Q: What does dielectric-dependent PBE0 give for a-SiO$_{1.71}$N$_{0.19}$/In$_{2}$AsP (remark: a learned potential made the glass; this method failed its lab check)?
A: The calculated E$_{g}$ of the dielectric is 8.546 eV.

Q: What does dielectric-dependent PBE0 give for a-Hf$_{0.7}$Al$_{0.3}$O$_{1.85}$/1L WSe$_{2}$ (remark: a learned potential made the glass; this method failed its lab check)?
A: The calculated E$_{g}$ of the dielectric is 6.377 eV.

Task: estimate the dielectric-dependent PBE0 result for a-Nb$_{0.8}$Ti$_{0.2}$O$_{1.46}$N$_{0.63}$/4H-SiC (remark: a learned potential made the glass).
Answer: calculated E$_{g}$ of the dielectric 3.298 eV

Q: What does dielectric-dependent PBE0 give for a-Mg$_{0.7}$Nb$_{0.3}$O$_{1.24}$N$_{0.14}$/GaN (remark: a learned potential made the glass)?
A: The calculated E$_{g}$ of the dielectric is 4.988 eV.

Task: estimate the dielectric-dependent PBE0 result for a-Ga$_{0.6}$Ta$_{0.4}$O$_{1.16}$N$_{0.5}$/GaN (remark: a learned potential made the glass).
Answer: calculated E$_{g}$ of the dielectric 4.431 eV

Task: estimate the dielectric-dependent PBE0 result for a-P$_{2}$O$_{5}$/GaAs (remark: a learned potential made the glass; this method failed its lab check).
Answer: calculated E$_{g}$ of the dielectric 8.908 eV

Q: What does dielectric-dependent PBE0 give for a-Zr$_{0.7}$Hf$_{0.3}$O$_{1.22}$N$_{0.52}$/4H-SiC (remark: a learned potential made the glass)?
A: The calculated E$_{g}$ of the dielectric is 3.828 eV.

Task: estimate the dielectric-dependent PBE0 result for a-Y$_{0.9}$Si$_{0.1}$O$_{1.55}$/GaSb (remark: a learned potential made the glass; this method failed its lab check).
Answer: calculated E$_{g}$ of the dielectric 6.024 eV